Simulation summary

Crystal  Space group  System  Theory  Remark  Result
BeZn4S3Se2  R3m  -  DFT-HSE06  -  calculated bandgap energy 2.80 eV
ZrCuGe  P63/mmc  -  HISS  -  DOS within ~0.2 eV of E_F 0.280 states/eV per atom; isotropic shear modulus μ (Hill approximation) 87.47 GPa; VRH Young's modulus 218.8 GPa; c11 283.8 GPa; c12 75.75 GPa; c13 109.1 GPa
V6Zn2C  Immm  lattice parameters set to V6Al2C values  DFT-PBEsol  -  mean nearest-neighbour distance 2.154 Å; ⟨d_NN⟩ (Zn site, 12-fold coordination) 2.740 Å
Sc2PN  P4/mmm  -  DFT-HSE06  -  DOS within ~0.2 eV of E_F 0.037 states/eV per atom
Ti2InN  R-3m  -  WC  -  DOS within ~0.2 eV of E_F 0.626 states/eV per atom; ⟨v_F⟩ 2.414 10⁵ m/s
Zn2CdC3N6  C2/m  -  RPA@r2SCAN  -  E_mix (ref. CdCN2 and ZnCN2, both R-3m) 3.873 meV per atom
RbFeS2  C2/c  -  GAM  -  magnetization M 0.00 μ_B/atom
RbTlS  R3m  -  DFT-PBEsol  -  volume per atom 33.1 Å^3/atom
Pd2Co5NiGe4  Fmm2  -  DFT-PBEsol  -  calculated bandgap energy 0.00 eV
Fr2MoAgI6  Fm-3m  -  PBEsol+U  -  volume per atom 38.0 Å^3/atom
NaZnSeH  R-3m  biaxial ε_∥ = -0.75%, (11-20) plane  DFT-r2SCAN  without LO-TO splitting  highest Γ-point phonon frequency 1689 cm^-1
InAs  P63/mmc  -  HISS  -  DOS within ~0.4 eV of E_F 0.302 states/eV per atom; highest Γ-point phonon frequency of the simulation cell 171.0 cm^-1
MgBi2HfO6  R3  sheared by +4.5% between the [11-20] and [0001] axes  DFT-r2SCAN  -  lowest q = 0 optical phonon frequency ν_opt (minus sign if imaginary) 53.68 cm^-1
Zr3SnH  Pm-3m  -  DFT-PBEsol  -  DOS within ~0.2 eV of E_F 1.105 states/eV per atom; Drude ħω_p (rms average over x, y and z) 4.019 eV; (ρλ)_avg over directions 9.338 10⁻¹⁶ Ω m²
TiAl3-type Pd3In  -  under uniaxial strain of +2.25% in the [110] direction  DFT-HSE06  without LO-TO splitting  highest Γ-point phonon frequency 198 cm^-1
Cs2SnSb2  Ibam  -  DFT-PBEsol  -  elastic-constant Debye temperature T_D 95.15 K
PbSi3C3Sn  Pm  -  AM05  -  volume per atom 15.7 Å^3/atom
GeSi3  P-4m2  biaxial ε_∥ = +0.75%, (001) plane  WC  -  elastic strain energy 1.134 meV per atom; ⟨σ_∥⟩ (tension positive) 1.172 GPa
Ba2TaSnO6  P4/mmm  under uniaxial strain of -0.75% in the [110] direction  DFT-r2SCAN  -  DOS within ~0.2 eV of E_F 0.102 states/eV per atom; elastic strain energy 0.572 meV per atom; axial stress under uniaxial loading (tensile positive) -1.677 GPa
PdTe2  P-3m1  -  vdW-DF2  -  DOS within ~0.2 eV of E_F 0.593 states/eV per atom; ⟨v_F⟩ 5.357 10⁵ m/s
GeSi4C4Sn  P3m1  -  DFT-r2SCAN  -  lowest q = 0 optical phonon frequency ν_opt (minus sign if imaginary) 61.45 cm^-1
TaVMoIr  F-43m  -  PET-OMat-S (machine-learned potential)  -  isotropic aggregate V_P 5.094 km s⁻¹; transverse wave speed c_T in a polycrystalline solid 2.582 km s⁻¹; elastic-constant Debye temperature T_D 346.5 K
Ga5AlN6  C222  -  PET-OMat-S (machine-learned potential)  -  lowest q = 0 optical phonon frequency ν_opt (minus sign if imaginary) 169.6 cm^-1; orientation-averaged phonon thermal conductivity at room temperature 95.53 W/(m K); Tr(κ_L)/3 at room temperature with zero isotopic mass variance 103.6 W/(m K)
InBiSnS  R3m  -  AM05  doubtful: it includes the strain energy of another functional's geometry  formation energy -0.12 eV per atom
B5N3As2  Imm2  -  PET-OMAD-S (machine-learned potential)  without LO-TO splitting  highest Γ-point phonon frequency 1028 cm^-1
Cu2Co2PtNi  P4/mmm  -  PET-OMat-S (machine-learned potential)  -  formation energy 0.06 eV per atom
NaAlSnTe2Se2  C2  -  DFT-PBEsol  -  B_0 17 GPa
HgGa4P4Se  R3m  -  DFT-HSE06  -  calculated bandgap energy 1.66 eV
W2Al  P-3m1  -  DFT-HSE06  -  formation energy -0.01 eV per atom
YCuZn  C2/m  -  DFT-HSE06  -  DOS within ~0.2 eV of E_F 0.524 states/eV per atom
RbCu3TeSe  P3m1  -  DFT-PBEsol  -  elastic-constant Debye temperature T_D 157.2 K
AlCoIrNi  Pmmm  -  DFT-PBEsol  without LO-TO splitting  highest Γ-point phonon frequency 341 cm^-1